First-principles data

At the r2SCAN level, inverse spinel NiFe2O4 (P4_122) shows a maximum on-site magnetic moment of 3.80 μB, a net magnetization of 0.33 T and an E(lowest non-FM order) − E(FM) of -300 meV per magnetic atom. Experiment gives NiFe2O4 (inverse spinel, Fd-3m) an ordered moment of 4.73 μB (for Fe, octahedral B site, neutron diffraction). Experiment gives NiFe2O4 (trevorite, Fd-3m) a saturation magnetisation of 0.339 T. At the HSEsol level, NaGe10MoTe8Se4 (P3m1) shows a maximum on-site magnetic moment of 2.15 μB and a net magnetization of 0.06 T.